First-principles data

Within r2SCAN with HSE06 band edges, a native Sc interstitial in N3ScW in P2_1/m, monoclinic (in equilibrium with the phases into which the crystal would decompose) (remark: further charges may be stable) is found to have a formation energy (EF = Eg/2) of 0.34 eV.

Within HSE06 hybrid DFT, interstitial O in PdSe2O5 in C2/c (remark: further charges may be stable) is found to have a (−/0) acceptor level above the valence band of 0.93 eV and a (−/0) acceptor level below the conduction band of 1.93 eV.

FeNi14Si in P4/mmm was studied in r2SCAN+SOC, where its orbital moment of Fe for c-axis magnetisation equals 0.051 μB, its orbital moment of Si for c-axis magnetisation equals -0.002 μB, its Fe orbital moment for magnetization along the a axis equals 0.050 μB and its Si orbital moment for magnetization along the a axis equals -0.002 μB.

Within r2SCAN meta-GGA, SrIr in P63/mmc is found to have an electric field gradient Vzz at Ir of 21.6 ×10²¹ V/m² and an Ir-site field-gradient asymmetry parameter of 0.00.